{"formula": "Sn₃Si", "sg": "Cm", "xc": "PBE", "electronic DOS in a window of about ±0.4 eV centered on the Fermi energy [states/eV per atom]": 0.112}
{"formula": "LuCoMnSi₂", "sg": "I4̄m2", "case": "yttrium-on-lutetium substitution (YLu), 1 in 5", "xc": "PBE", "electronic DOS in a window of about ±0.4 eV centered on the Fermi energy [states/eV per atom]": 0.766, "spin polarisation of the electronic states near the Fermi level [%]": -39.36, "total spin moment per cell [Bohr magnetons]": 9.504, "maximum local spin moment [Bohr magnetons]": 1.754}